At the r²SCAN level, RbLa₉Ir₄O₂₄ (I4/m, no. 87) shows a computed smallest direct band-gap energy Eg,dir of 0.26 eV and a computed band gap with SOC of 0.24 eV.

According to r2SCAN+rVV10, LaGdH2Cl4 (P-6m2) has a computed smallest direct band-gap energy Eg,dir of 3.63 eV.

At the HSE06 level, Cd(SH)₂ (P1̄, no. 2) shows a computed smallest direct band-gap energy Eg,dir of 3.47 eV and a computed band gap with SOC of 3.47 eV.

According to HSE06, FrKSnO3 (C2/c) has a computed smallest direct band-gap energy Eg,dir of 3.50 eV, a computed band gap with SOC of 3.36 eV and a computed minimum direct band gap with spin-orbit coupling of 3.36 eV.

According to HSE06, Cs₃CaCu₂F₉ (P3̄m1, no. 164) has a computed smallest direct band-gap energy Eg,dir of 3.42 eV.

According to r²SCAN, CsK₂PuO₅ (Immm, no. 71) has a computed smallest direct band-gap energy Eg,dir of 1.93 eV and a computed band gap with SOC of 1.39 eV.

According to HSE06, RbPuO₃Cl (P2₁/m, no. 11) has a computed smallest direct band-gap energy Eg,dir of 2.81 eV.

At the HSE06 level, GaCr₂V₂Se₈ (Imm2, no. 44) shows a computed smallest direct band-gap energy Eg,dir of 0.27 eV.

According to HSE06, C20H20AgF6N4Sb (I-4) has a computed smallest direct band-gap energy Eg,dir of 4.07 eV, a computed band gap with SOC of 4.03 eV and a computed minimum direct band gap with spin-orbit coupling of 4.03 eV.

At the HSE06 level, InAl₂As₃ (Cc, no. 9) shows a computed smallest direct band-gap energy Eg,dir of 2.04 eV and a computed band gap with SOC of 1.95 eV.

According to HSE06, LiRhS₂ (P3̄m1, no. 164) has a computed smallest direct band-gap energy Eg,dir of 2.19 eV and a computed band gap with SOC of 1.95 eV.

At the HSE06 level, KCaBr₃ (potassium calcium bromide) (Cmcm, no. 63) shows a computed smallest direct band-gap energy Eg,dir of 5.79 eV, a computed band gap with SOC of 5.66 eV and a computed minimum direct band gap with spin-orbit coupling of 5.66 eV.

According to r2SCAN+rVV10, ordered Rb₀.₅Li₀.₅TlTe (Pmc2₁, no. 26) has a computed smallest direct band-gap energy Eg,dir of 1.74 eV and a computed band gap with SOC of 1.43 eV.

According to HSE06, K₆Na₃GaP₄ (P6₃/mmc, no. 194) has a computed smallest direct band-gap energy Eg,dir of 1.74 eV and a computed band gap with SOC of 1.71 eV.

At the HSE06 level, Ce2HfNbN5 (Cmc21) shows a computed smallest direct band-gap energy Eg,dir of 0.68 eV.

According to r²SCAN, MgAmSi2O6 (C2/c) has a computed smallest direct band-gap energy Eg,dir of 0.65 eV and a computed band gap with SOC of 0.11 eV.

At the HSE06 level, ordered Rb₁.₅Li₀.₅Se (Ibam, no. 72) shows a computed smallest direct band-gap energy Eg,dir of 2.75 eV and a computed band gap with SOC of 2.61 eV.

According to HSE06, LiMnF₅ (Pmmn, no. 59) has a computed smallest direct band-gap energy Eg,dir of 3.76 eV.

At the HSE06 level, Ba(PF₆)₂ (barium hexafluorophosphate) (P4̄m2, no. 115) shows a computed smallest direct band-gap energy Eg,dir of 10.10 eV and a computed band gap with SOC of 10.10 eV.

According to HSE06, Na₂Hg(SO₄)₂ (C2/c, no. 15) has a computed smallest direct band-gap energy Eg,dir of 4.72 eV, a computed band gap with SOC of 4.21 eV and a computed minimum direct band gap with spin-orbit coupling of 4.71 eV.

At the HSE06 level, SrMn(CO₃)₂ (R3̄, no. 148) shows a computed smallest direct band-gap energy Eg,dir of 5.45 eV.

According to HSE06, Na₂Fe₃Cl₈ (R3̄, no. 148) has a computed smallest direct band-gap energy Eg,dir of 3.94 eV.

At the HSE06 level, RbO3 (P21/c) shows a computed smallest direct band-gap energy Eg,dir of 3.32 eV.

According to HSE06, Gd₄TiO₄Te₄ (C2/m, no. 12) has a computed smallest direct band-gap energy Eg,dir of 0.22 eV.

According to HSE06, LiTl₃F₆ (Fm3̄m, no. 225) has a computed smallest direct band-gap energy Eg,dir of 4.31 eV, a computed band gap with SOC of 4.26 eV and a computed minimum direct band gap with spin-orbit coupling of 4.26 eV.

At the HSE06 level, CsTbS₂ (P6₃/mmc, no. 194) (remark: 4f levels left out) shows a computed smallest direct band-gap energy Eg,dir of 3.70 eV.

At the r²SCAN level, Fr₃ZnH₅ (I4/mcm, no. 140) shows a computed smallest direct band-gap energy Eg,dir of 2.89 eV, a computed band gap with SOC of 2.83 eV and a computed minimum direct band gap with spin-orbit coupling of 2.87 eV.

At the HSE06 level, Cs2Zn3S4 (Ibam) shows a computed smallest direct band-gap energy Eg,dir of 4.09 eV and a computed band gap with SOC of 4.06 eV.

At the HSE06 level, Na₄TcN₃ (Cc, no. 9) shows a computed smallest direct band-gap energy Eg,dir of 3.00 eV and a computed band gap with SOC of 2.90 eV.

At the HSE06 level, Li2Tl2ThS4 (C2/m) shows a computed smallest direct band-gap energy Eg,dir of 2.84 eV, a computed band gap with SOC of 2.47 eV and a computed minimum direct band gap with spin-orbit coupling of 2.75 eV.

At the r²SCAN level, BaTi2F11 (Ima2) shows a computed smallest direct band-gap energy Eg,dir of 1.39 eV.

According to HSE06, SrGaOsO6 (P312) has a computed smallest direct band-gap energy Eg,dir of 1.47 eV.